Calculated properties

BaSrZr$_{2}$O$_{6}$ (space group No. 38), +1.5% uniaxial strain along [010]
functional: DFT (PBEsol)
direction-averaged hole mass m$_{h}$ (harmonic mean): 1.270 m₀
strain energy per atom: 2.128 meV per atom
σ (uniaxial, tension positive): 3.315 GPa

Ga$_{2}$Al$_{2}$SbPAs$_{2}$ (space group No. 39), -3% biaxial strain in the (010) plane
functional: DFT (PBEsol)
remark: doubtful: the gap is so narrow that the bands may be inverted
direction-averaged hole mass m$_{h}$ (harmonic mean): 0.154 m₀

CsPbBr$_{2}$I (space group No. 38), +1.5% uniaxial strain along [100]
functional: DFT (PBEsol)
direction-averaged hole mass m$_{h}$ (harmonic mean): 0.172 m₀
strain energy per atom: 0.981 meV per atom
σ (uniaxial, tension positive): 0.500 GPa

MgAl2O4 (space group R3m)
functional: revPBE
direction-averaged hole mass m$_{h}$ (harmonic mean): 2.031 m₀

Sc$_{2}$Ge$_{2}$Te$_{5}$ (space group No. 164)
functional: DFT-LDA
direction-averaged hole mass m$_{h}$ (harmonic mean): 0.600 m₀

alpha-Si$_{3}$N$_{4}$ (space group No. 159), -1.2% uniaxial strain along [0001]
functional: DFT-LDA
direction-averaged hole mass m$_{h}$ (harmonic mean): 1.293 m₀

ZnF2 (space group P3121)
functional: DFT-LDA
direction-averaged hole mass m$_{h}$ (harmonic mean): 2.758 m₀

Mg$_{2}$InAl$_{3}$O$_{8}$ (space group No. 166)
functional: DFT (PBE)
remark: doubtful
direction-averaged hole mass m$_{h}$ (harmonic mean): 1.797 m₀

KYSn$_{2}$O$_{6}$ (space group No. 225)
functional: DFT-LDA
remark: doubtful
direction-averaged hole mass m$_{h}$ (harmonic mean): 1.043 m₀

CaSrSn$_{2}$O$_{6}$ (space group No. 121)
functional: r2SCAN+rVV10
remark: doubtful
direction-averaged hole mass m$_{h}$ (harmonic mean): 1.601 m₀

CdSnO$_{2}$ (space group No. 99)
functional: PBEsol+D3
remark: doubtful
direction-averaged hole mass m$_{h}$ (harmonic mean): 0.750 m₀

SnSi$_{5}$Ge$_{6}$ (space group No. 8), -1.2% uniaxial strain along [100]
functional: DFT (PBE)
remark: doubtful: the gap is so narrow that the bands may be inverted
direction-averaged hole mass m$_{h}$ (harmonic mean): 0.103 m₀

InGaZnO$_{4}$ (space group No. 160), -1.2% uniaxial strain along [0001]
functional: BLYP
remark: doubtful
direction-averaged hole mass m$_{h}$ (harmonic mean): 0.951 m₀

ordered In$_{0.5}$Ga$_{0.5}$Se (space group No. 156), +1.5% biaxial strain in the (0001) plane, other dimensions held
functional: PBE+D3(BJ)
remark: doubtful: the gap is so narrow that the bands may be inverted
direction-averaged hole mass m$_{h}$ (harmonic mean): 0.104 m₀

ordered WS$_{1.25}$Se$_{0.75}$ (space group No. 156)
functional: vdW-DF-cx
direction-averaged hole mass m$_{h}$ (harmonic mean): 0.813 m₀

CdGe$_{2}$Cl$_{6}$ (space group No. 164)
functional: optB88-vdW
direction-averaged hole mass m$_{h}$ (harmonic mean): 2.326 m₀